Simulation summary

unsupported 2-cation-layer (100) slab cleaved from ferroelectric o-HfO2 (Pca21), c as the polar axis, uptake of 2 H2O per surface in a 25 Å² cell by r2SCAN on r2SCAN+rVV10 geometries (remark: not checked against measurements) -> energy relative to the bulk monoclinic (P21/c) phase and free H2O at 0 K -19.5 meV per cation, energy of the crystal that it was cut from relative to the bulk monoclinic (P21/c) phase 61.7 meV per cation
unsupported 6-cation-layer Hf0.5Zr0.5O2 (001) slab cleaved from the antipolar Pbca phase, indices based on a 10.0 × 5.2 × 5.1 Å unit cell, layered Hf/Zr ordering, 2 adsorbed H2O per face, 53 Å² surface cell by LDA on r2SCAN+rVV10 geometries (remark: not checked against measurements) -> energy relative to the bulk monoclinic (P21/c) phase and free H2O at 0 K 157.6 meV per cation, energy of the crystal that it was cut from relative to the bulk monoclinic (P21/c) phase 27.2 meV per cation
unsupported 6-cation-layer ZrO2 (110) slab cleaved from the tetragonal P42/nmc phase, H2O adsorbed on both surfaces at 3 per 26 Å² each, indexed to lattice parameters 3.6, 3.6 and 5.2 Å by PBEsol on r2SCAN+rVV10 geometries (remark: not checked against measurements) -> energy relative to the bulk monoclinic (P21/c) phase and free H2O at 0 K -97.1 meV per cation, energy of the crystal that it was cut from relative to the bulk monoclinic (P21/c) phase 78.7 meV per cation